formula & system & theory & IP [eV] \\
\hline
GeSe & sheet, -1% biaxial strain in its plane & HSEsol & 4.3 \\